Calculations on a Rhᵢ center in 4H-silicon carbide (P6₃mc) (4H polytype, charge 0, spin 1/2, about C1 symmetry, nucleus: Si with 4 C at 1.78 to 1.89 Å, 5.3 Å from the atom with the most spin) with r²SCAN on HSE06 geometries yield a ∫(ρ↑ − ρ↓) dV over the atom's Voronoi cell of 0.011 electrons.

With HSE06, we obtain for the C_O-C_O complex in monoclinic zirconium dioxide (P2₁/c) (charge +1, spin 1/2, on the O site with 3 Zr at a mean 2.09 Å and the O site with 3 Zr at a mean 2.09 Å, about C1 symmetry, nucleus: Zr with 5 O at 2.09 to 2.20 Å and 2 C at 2.24 to 2.33 Å, 2.33 Å from the atom with the most spin) a ∫(ρ↑ − ρ↓) dV over the atom's Voronoi cell of 0.195 electrons, a spin-up minus spin-down s occupation in the atom's PAW sphere of 0.014 electrons, an atomic p spin population ρp (PAW sphere) of 0.008 electrons, a d-orbital spin population in the atom's PAW sphere of 0.129 electrons and a f component of the site's PAW-sphere spin magnetisation of 0.002 electrons.

Calculations on the Ga_Hf-Ga_Hf complex in ordered Hf₀.₅Zr₀.₅O₂ (Pc) (polar orthorhombic phase, Hf and Zr in alternate (001) planes, charge -1, spin 1/2, about C1 symmetry, nucleus: Hf with 7 O at 2.04 to 2.31 Å, 3.6 Å from the atom with the most spin) with DD-PBE0 on HSE06 geometries (remark: this charge is never the stable one) yield a ∫(ρ↑ − ρ↓) dV over the atom's Voronoi cell of 0.000 electrons.

With DD-PBE0 on HSE06 geometries, we obtain for the Zr_Al-Si_Al complex in 2H-aluminum nitride (charge 0, spin 1, about C1 symmetry, nucleus: Al with 4 N at 1.84 to 1.91 Å, 3.19 Å from the atom with the most spin) a ∫(ρ↑ − ρ↓) dV over the atom's Voronoi cell of 0.010 electrons.

Calculations on the Sn_Si-Se_Si complex in diamond cubic silicon (charge +1, spin 1/2, about C3v symmetry, nucleus: Si with 4 Si at 2.35 to 2.36 Å, 3.87 Å from the atom with the most spin, mean of 3 alike) with PBEsol on HSE06 geometries (remark: probably depends on the cell's size) yield a ∫(ρ↑ − ρ↓) dV over the atom's Voronoi cell of 0.007 electrons.

Calculations on the Nᵢ-Nb_Hf complex in monoclinic hafnia (charge +1, spin 1/2, about C1 symmetry, nucleus: Nb with 7 O at 1.98 to 2.29 Å and 1 N at 2.09 Å, part of the defect, 2.09 Å from the atom with the most spin) with HSE06 (remark: this charge is never the stable one) yield a ∫(ρ↑ − ρ↓) dV over the atom's Voronoi cell of -0.025 electrons, a spin-up minus spin-down s occupation in the atom's PAW sphere of -0.001 electrons, an atomic p spin population ρp (PAW sphere) of -0.001 electrons and a d-orbital spin population in the atom's PAW sphere of -0.027 electrons.

With r²SCAN on HSE06 geometries, we obtain for Rh on Sn's site in rutile SnO2 (P42/mnm) (charge 0, spin 1/2, about D2h symmetry, nucleus: Sn with 6 O at 2.06 to 2.07 Å, 5.87 Å from the atom with the most spin, mean of 4 alike) a ∫(ρ↑ − ρ↓) dV over the atom's Voronoi cell of 0.000 electrons.

Calculations on the Va_In-P_In complex in zinc-blende indium phosphide (charge 0, spin 1/2, about Cs symmetry, nucleus: P with 4 P at 2.18 to 2.27 Å, part of the defect, 6.6 Å from the atom with the most spin) with PBEsol on HSE06 geometries (remark: a lower, rearranged state exists) yield a ∫(ρ↑ − ρ↓) dV over the atom's Voronoi cell of 0.000 electrons.